Simulation summary

Calculations on a Zn dopant on a Ga site (ZnGa) in zinc-blende GaAs (F-43m, #216) (charge state -1, free-carrier scattering neglected) with r²SCAN + T-matrix and Boltzmann transport (remark: this method missed its lab check on dopants that give free carriers; the defect's scattering is probably a little low; the change in the bonds probably reaches beyond the atoms calculated) yield a defect density required to reduce the lattice thermal conductivity by 10% at room temperature of 1.1e+20 per cm³.
Calculations on substitutional Pd (PdC) in C (Fd-3m, #227) (net charge: +1, unpaired electrons: 1, free-carrier scattering omitted) with PBEsol (partly with r²SCAN force constants) + T-matrix and Boltzmann transport (remark: the same calculation in r2SCAN missed its lab check on dopants that give free carriers; leaves out scattering by the defect's spin or reorientation; rough, as its spin state depends on the k-points) yield a defect density required to reduce the lattice thermal conductivity by 10% at room temperature of 7.9e+17 per cm³ and a defect density required to reduce the lattice thermal conductivity by 50% at room temperature of 1.2e+19 per cm³.
With PBEsol (partly with r²SCAN force constants) + T-matrix and Boltzmann transport, we obtain for Pd on Si's site in 3C-SiC (F-43m) (charge +2, no free-carrier scattering) (remark: the same calculation in r2SCAN missed its lab check on dopants that give free carriers; the defect's scattering is probably a little low; may not be converged in the phonon mesh; from a small supercell, whose images affect the defect strongly) a defect density required to reduce the lattice thermal conductivity by 10% at room temperature of 1.7e+18 per cm³ and a defect density required to reduce the lattice thermal conductivity by 50% at room temperature of 5e+19 per cm³.
With r²SCAN + T-matrix and Boltzmann transport, we obtain for an In dopant on an Al site (InAl) in alpha-Al2O3 (charge state 0, orientational average) (remark: this method missed its lab check) a defect density required to reduce the lattice thermal conductivity by 10% at room temperature of 2.2e+19 per cm³ and a defect density required to reduce the lattice thermal conductivity by 50% at room temperature of 4.3e+20 per cm³.